Computed values

When a surface W atom (bonded to H and 10 W, and to Si of the adsorbate; 0.1 Å above the adsorbate-free surface's top heavy atom; one of 3 alike) beside reacted SiH4 (split into SiH3 (on W) and H (on W)) on W(110) (clean surface) (at a coverage of 0.88/nm²) is calculated with r2SCAN on r2SCAN+rVV10 geometries (remark: other products may be lower), the Bader charge of W (ground state) is 0.17 e, the Bader charge of W (with the core hole, counting its charge) is -0.48 e and the range of the initial-state W 4f7/2 shifts over the like atoms (highest less lowest) is 0.23 eV.